ordered Hf1.5Zr2.5CN (space group #5); DFT (r2SCAN); avg. distance from Zr to its 3 NNs 2.283 Å; avg. distance from Hf to its 3 NNs 2.250 Å